DFT results

HSE06 ΔSCF on r2SCAN+rVV10 geometries run on hydroxylated m-HfO2(-111) with terminal and bridging OH coverages of 2.3 and 2.3 nm⁻², Hf atom (bonded to O and 11 C, and to O of the surface) of intact adsorbed Hf(MeCp)2Me(OMe), at a coverage of 0.76/nm² (remark: its lab check passed, but had no case like this; less sure for a transition metal in a compound) finished: Hf 4f7/2 chemical shift referenced to the substrate's own Hf 4f7/2 line = -0.34 eV
HSE06 ΔSCF on r2SCAN+rVV10 geometries run on OH-terminated α-cristobalite SiO2(101) bearing 4.9 single Si–OH groups per square nanometer, Hf atom (in Cl3H2HfO3Zr; bonded to 3 O, and to 2 O of the surface) of the adsorbed product of the step Hf-O-H* + ZrCl4 → Hf-O-ZrCl3* + HCl (earlier: HfCl4 binds at O-H and loses Cl as HCl, then H2O replaces the grafted group's Cl with OH, releasing HCl (three times)), at a coverage of 0.61/nm² (remark: not checked against measurements; the product may have lower forms; less sure for a transition metal in a compound) finished: Hf 4f7/2 XPS peak shift in binding energy, referenced to Hf with 4 bonded Cl neighbours in HfCl4 vapour = -1.13 eV